Simulation summary

formula & functional & nearest Co neighbor distance at the minimum-energy binding site [Å] & height h at the preferred adsorption site, above the top atom of the clean surface [Å] & QTAIM (Bader) charge at the minimum-energy site [e] & adatom local spin magnetic moment, magnitude, by Hirshfeld analysis at the energetically most favourable site [μ_B] & hcp−fcc hollow-site energy difference [eV] \\
\hline
single Co adatom on Co(0001) at −3% biaxial strain & RPBE & 2.28 & 1.78 & 0.10 & 2.16 & -0.083 \\